Calculated properties

Fe₅Ga₂Si (space group C2/m, monoclinic)
functional: r2SCAN meta-GGA
formation enthalpy: -0.06 eV atom⁻¹

Tl4SiS4 (space group P21/c)
functional: HSE06 hybrid DFT
formation enthalpy: -0.59 eV atom⁻¹

Ca₃La₃Pt₄ (space group Amm2, orthorhombic)
functional: r2SCAN meta-GGA
formation enthalpy: -1.00 eV atom⁻¹

parkerite-type Rh₃Bi₂S₂
functional: r2SCAN+rVV10
formation enthalpy: -0.43 eV atom⁻¹

HfNbO₄ (space group I4₁md, tetragonal)
functional: r2SCAN meta-GGA
formation enthalpy: -3.21 eV atom⁻¹

MgZn₂Se₃ (space group Cmc2₁, orthorhombic)
functional: HSEsol
formation enthalpy: -1.04 eV atom⁻¹

Sc₃Pt₂ (space group P3̄m1, trigonal)
functional: r2SCAN+rVV10
formation enthalpy: -1.13 eV atom⁻¹

NbW₅ (space group Cmmm, orthorhombic)
functional: rev-vdW-DF2
formation enthalpy: -0.05 eV atom⁻¹